Calculated properties

## SrCa2Sc6O12 (P-3)
HSE06 results
high-frequency dielectric constant: 3.91
index of refraction (n): 1.98
linear birefringence: 0.039
optical reflectivity at photon energies below E_g: 0.108
high-frequency polarizability α_∞: 29.9 Å³ per formula unit

## AlMgSi (Pnma)
r²SCAN results
electron-phonon coupling strength: 0.37
percentage of the electron-phonon coupling constant λ from the three lowest branches: 19 %
T_c: 0.20 K
anisotropic superconducting transition temperature: 0.21 K
Tc (McMillan): 0.24 K
critical temperature T_c estimated with the Allen–Dynes equation: 0.24 K

## Zr4Sr4O11 (Pm)
r²SCAN results
largest thickness-shear coupling k²: 2.0 %
thin-film piezo coefficient e31f (max.): 0.70 C/m²
maximum energy harvesting figure of merit: 1.1 GPa

## RbZn(HSeO3)2Br (P2/c)
r²SCAN results
electron polaron coupling constant α: 4.29
electron polaron stabilization energy: 171 meV
polaron-renormalized electron effective mass: 3.5 m_0
average LO phonon energy: 38 meV